Calculated properties

At the PBE level, the ordered Mg0.5Zn0.5O(11-20) surface in R-3m, No. 166 (6.1 Å film) shows a surface energy of 1.7 J/m2. At the PBE level, the Li2ZnGe(110) surface in F-43m, No. 216 (10.8 Å film) (remark: doubtful: it includes the strain energy of another functional's geometry) shows a surface energy of 0.6 J/m2. At the PW91 level, the WGeSi(001) surface in Cmcm, No. 63 (9.2 Å film) (remark: doubtful: it includes the strain energy of another functional's geometry) shows a surface energy of 1.8 J/m2. At the SevenNet-l3i5 (machine-learned potential) level, the Rh3Al(0001) surface in P63/mmc, No. 194 (4.3 Å film) shows a surface energy of 1.7 J/m2.